DFT results

Compound  Space group  System  Functional  Remark  Result
Ni3Si  Pm-3m  interstitial I, another low site, I takes a site of Si and pushes that atom out, I next to 11 Ni, one Si atom moved from its own site to a site of Ni, host Ni displaced off the lattice sites, 0.20 Å from the nearest ideal Si site  r2SCAN+rVV10 on rescaled r2SCAN geometries  not checked against measurements; the lowest interstitial has a host atom off its site, which may take a high barrier to reach; the whole cell distorts with the interstitial, so it may depend much on the cell's size; the small cell strains the interstitial, raising its energy  ΔE above r2SCAN's most stable configuration (I with 12 nearest-neighbour Ni, host Ni and Si off their lattice sites), no ZPE 0.08 eV
Au  Fm-3m  interstitial Cl, another low site, Cl next to 6 Au, 2.06 Å from the nearest ideal Au site  RPBE on rescaled r2SCAN geometries  not checked against measurements; the small cell strains the interstitial, raising its energy  relative energy E_rel with respect to the site most favoured by r2SCAN (Cl with 4 neighbouring Au, no zero-point correction) 0.26 eV
Ta₄N₃  I4/mmm  F in an interstitial position (Fᵢ), a further low-energy defect structure, host N dislodged to an off-lattice position by F taking its site, 5 Ta and 4 N around the F atom, which lies 0.66 Å from the closest ideal N site  RPBE on rescaled r2SCAN geometries  not checked against measurements  energy relative to the most stable r2SCAN site (F with 5 Ta and 3 N neighbors) excluding zero-point energy 0.23 eV
TiSi₂  Fddd  S in an interstitial position (Sᵢ), a further low-energy defect structure, host Si dislodged to an off-lattice position by S taking its site, 5 Ti and 6 Si around the S atom, which lies 0.04 Å from the closest ideal Si site  r2SCAN+rVV10 on rescaled r2SCAN geometries  not checked against measurements; the lowest interstitial has a host atom off its site, which may take a high barrier to reach  E − E_ref (no ZPE, ref. = most stable site in r2SCAN, with S adjacent to 5 Ti + 4 Si and host Si moved off-lattice) 0.08 eV
Ni₂Si  Pnma  S in an interstitial position (Sᵢ), alternative low site, S in a 4 Ni + 2 Si environment, host Si displaced, 1.04 Å from the nearest perfect-lattice Si site  DFT (r2SCAN)  not checked against measurements; the small cell strains the interstitial, raising its energy  energy relative to the most stable r2SCAN site (S with 4 Ni and 2 Si neighbors) excluding zero-point energy 0.16 eV
IrSi  Pnma  F in an interstitial position (Fᵢ), additional low-lying site, F in 1-fold Si coordination, offset by 1.07 Å from the nearest unrelaxed Si position  r2SCAN+rVV10 on rescaled r2SCAN geometries  not checked against measurements  energy relative to r2SCAN's most stable site (F next to 1 Si and 1 Ir, host Si displaced off the lattice sites), without zero-point energy 0.06 eV